Calculated properties

Compound, Space group, Case, Theory, ΔE vs. the undeformed cell [meV/atom], Uniaxial normal stress (compression negative) [GPa]
GeSi2N4, Pm, "+1.5% uniaxial strain along [010], other dimensions held", GFN1-xTB (tight binding), 2.752, 4.980
SnSi₄C₂Ge₃, Cm, +2% uniaxial deformation along [001], PET-OMat-S (machine-learned potential), 3.930, 3.598